{"compound": "otherwise hydrogen-covered silicon (001)-(2×1) surface with SB steps in the rebonded configuration", "system": "reaction Si(SiH3)4(g) → Si(SiH3)3* + SiH3* (dissociative adsorption) at two neighbouring rebonded atoms at a step's foot (bare Si and bare Si), surface cell area 4.73 nm²", "method": "RPBE//r2SCAN+rVV10", "remark": "not checked against measurements", "E_ads of the unreacted molecule (negative = bound) [eV]": 0.42, "E_rxn (product vs. separated reactants) [eV]": -1.50}
{"compound": "α-cristobalite SiO2(101) terminated by 4.9 non-geminal single silanol groups per nm²", "system": "reaction O-Mg(C5H5)* + H2O → O-Mg(OH)* + CpH (co-reactant's ligand exchange; following O-H* + MgCp2 → O-Mg(C5H5)* + CpH; the grafted Mg is bonded to one O and one OH of the surface), surface cell area 1.63 nm²", "method": "RPBE//r2SCAN+rVV10", "remark": "not checked against measurements", "E_ads of the unreacted molecule (negative = bound) [eV]": -0.48, "overall reaction energy, from separated reactants to separated products [eV]": -0.24, "reaction energy to the adsorbed product state, referenced to the separated reactants, before desorption [eV]": -0.47, "ΔE_des of the gaseous product [eV]": 0.22}